Simulation summary

At the HSE06 level, a S–vacancy defect pair (S_{N}–v_{N}) in wurtzite GaN (charge +1, spin 1/2, about C1 symmetry, nucleus: Ga with 3 N at 1.93 to 1.98 Å, 3.09 Å from the atom with the most spin) (remark: the isotropic part lacks core polarization) shows a smallest-magnitude principal value of the ⁶⁹Ga hyperfine tensor of 694 MHz, a middle principal value of A(⁶⁹Ga) by magnitude of 696 MHz and a gallium-69 hyperfine parameter along the principal axis of strongest coupling of 801 MHz. According to r²SCAN+rVV10, the band of the antisymmetric C-H stretch of CH3 bonded to C (2 modes per cell) at the reacting site before the step O-Ru(EtCp)* + N2H4 → O-Ru(NHNH2)* + EtCpH (earlier: Ru(EtCp)(dmpd) binds at O-H and loses dmpd as Hdmpd; dmpd = 2,4-dimethylpentadienyl) on α-cristobalite SiO2(101) with 4.9 single silanols per nm² (1.6 nm² cell) (remark: such values missed their lab check in r2SCAN+rVV10) has a harmonic frequency ω of the band's lowest-frequency mode of 3094 cm^-1, a harmonic vibrational frequency of the band's highest mode of 3113 cm^-1, a harmonic wavenumber for polarization perpendicular to the surface of 3094 cm^-1 and an IR frequency in the harmonic approximation, with the E-field along the surface of 3112 cm^-1. According to r²SCAN, ZnO in P6_3mc (wurtzite phase, tensile loading in the [2-1-10] direction under 4 GPa constant confining pressure, remaining stresses relaxed, stress and strain measured from the hydrostatically compressed state) has a true tensile stress σ at ε = 1% of 1.12 GPa, a true tensile stress σ at ε = 2.5% of 2.73 GPa, a true tensile stress σ at ε = 5% of 5.23 GPa, a true tensile stress σ at ε = 7.5% of 7.64 GPa, a true tensile stress σ at ε = 10% of 9.82 GPa and a true tensile stress σ at ε = 12.5% of 11.7 GPa. At the optB88-vdW//rev-vdW-DF2 level, Pt(CH3)2Cp adsorbed on Pt(111) (remark: the same calculation in rev-vdW-DF2 missed its lab check; an adsorbate's ring lies on the surface, and has nearly left its metal) shows a formation energy (reference species: Pt(s), CH4(g), H2(g)) of 5.70 eV. At the r²SCAN level, (111) cleavage with Co replacing Rh atoms at the fracture plane in Rh in Fm-3m (Co coverage 4.0 atoms nm⁻² or 1 per 4 primitive 1×1 cells, no net cell charge, cleavage through a 2.19 Å interlayer gap) (remark: r2SCAN probably overstates the clean faces' magnetism) shows a traction at a rigid opening displacement of 0.25 Å of 28.5 GPa, a traction at a rigid opening displacement of 0.45 Å of 34.0 GPa, a traction at a rigid opening displacement of 0.65 Å of 32.2 GPa, a traction at a rigid opening displacement of 0.9 Å of 26.6 GPa, a traction at a rigid opening displacement of 1.4 Å of 14.8 GPa and a traction at a rigid opening displacement of 2.2 Å of 5.10 GPa. At the r²SCAN-D4//ωB97X-D3(BJ) level, the gas-phase protolysis Ru(OH)Cl(CO)3 + H2O → Ru(OH)2(CO)3 + HCl (remark: the same calculation in ωB97M-V missed its lab check on transition metals' reaction enthalpies) shows an enthalpy change of the reaction at 298 K of 75.5 kJ/mol. At the ωB97M-V/SMD//B3LYP-D4 level, the aqueous cleavage of the Sn-O bond of Sn(OH)3-OSn(OH)2CH3 (a cluster model of a tin-oxo resist) by HF with H3O⁺ (3 additional explicit water molecules, 1 M pre-associated etchant, alternative to the lowest pathway found, incoming group binds to the metal first) (remark: this method missed its lab check; the metal has fewer neighbors than in many solids, so may react far more easily than its film; the metal may hold too few waters; ωB97M-V's barriers on metals are below measured ones; forms with a further bridge, which can be much lower, were left out) shows a Δ‡G at 25 °C (greatest increase from the reactants or any preceding local minimum) of 48.3 kJ/mol. According to r²SCAN, an O atom (bonded to 2 In and 2 Ga; to 2 In and 1 Ga without the defect; 2.93 Å from the defect) at an O vacancy holding two H (charge 0; as two H on metals; the missing O was bonded to 1 In, 1 Ga and 1 Zn; nearest metals Ga at 1.7 Å, Zn at 2.0 Å, In at 2.6 Å, Zn at 3.0 Å and In at 3.6 Å) in amorphous InGaZnO4 of low density (5.24 g/cm³) (remark: not checked against measurements; a learned potential made the glass; includes a lasting rearrangement of the glass; with the core hole its sign may differ) has an initial-state O 1s core-level binding energy shift relative to the O average in the defect-free film of 0.48 eV and an O 1s BE shift (initial state only, same atom, defective minus pristine) of 0.56 eV. At the optB88-vdW//rev-vdW-DF2 level, Al(N(CH3)2)I2 adsorbed on Al/Cu-terminated θ-CuAl2(101) (remark: the same calculation in rev-vdW-DF2 missed its lab check) shows an adsorbate binding energy (negative = attractive) of -2.38 eV and a formation energy relative to Al(s), CH4(g), NH3(g), HI(g) and H2(g) of -2.97 eV. According to RPBE//rev-vdW-DF2, CH2C on Al-terminated D0₂₃-ZrAl3(110) (remark: the same calculation in rev-vdW-DF2 missed its lab check) has a formation energy with CH4(g) and H2(g) as reference states of 2.92 eV. According to r²SCAN+rVV10//rev-vdW-DF2, the reaction Pt(CH3)3(Cp)* → Pt(CH2)(CH3)2(Cp)* + H* on Si-terminated PtSi(011) (axes b < a < c) precovered with 5.7 I per nm² (1.58 nm² surface supercell) (remark: the same calculation in rev-vdW-DF2 missed its lab check on clean surfaces' barriers; it binds differently on the clean surface) has a transition-state energy relative to that on the clean surface, both referenced to the gas phase of 1.90 eV. At the r²SCAN level, Pd at an interstitial site in V2AlC in P6_3/mmc shows a Pd magnetic moment of 0 Bohr magnetons, a defect relaxation volume of 18.0 Å3, a nearest Pd–Al separation of 2.19 angstrom and a nearest Pd–V separation of 2.74 angstrom.